DFT results

Compound, Space group, System, Method, Adsorption energy of CO by r2SCAN [eV]
Ir2CuB2 (iridium copper boride), P-3m1, "(0001) surface, slab: large", r2SCAN, -2.30